Calculated properties

MgTe (F-43m), -2% biaxial strain in the (111) plane / DFT (r2SCAN) / theoretical band gap 3.08 eV; vs expt.: unstrained MgTe (zincblende, F-43m): band gap = 3.4 eV (direct, low temperature)
PbTiF6 (Fm-3m) / DFT-PBEsol / mean clamped-ion dielectric constant 2.522 / directionally averaged long-wavelength refractive index 1.588 / n_e − n_o 0.000 / frequency of the lowest Γ-point optical mode (negative values denote imaginary frequencies) -31.89 cm^-1
MgB2C2 (Pnnm), pressurized to 15 GPa / GLLB-SC / theoretical smallest direct gap 2.712 eV
Cd3Hg2Se3Te2 (Cm) / MACE-MPA-0+D3(BJ) (machine-learned potential) / Debye temperature from elastic constants 143.4 K
CsK4H5 (C2/m), -1% biaxial strain in the (001) plane / GW (G0W0@PBEsol) / theoretical band gap 4.98 eV
HfTa2W3 (Cmm2) / hybrid DFT (HSE06) / DOS within ~0.2 eV of E_F 0.719 states/eV per atom
zinc-blende beryllium selenide (F-43m), pressurized to 10 GPa / SOGGA11 / static dielectric constant ε_0 7.6
WSe3 (tungsten triselenide) (Pm-3m), +0.8% isotropic strain within the (001) plane / DFT (r2SCAN) (remark: doubtful: the k-mesh, or the interpolation on it, may be too coarse; without LO-TO splitting) / maximum zone-center phonon frequency (no LO-TO splitting) 228 cm^-1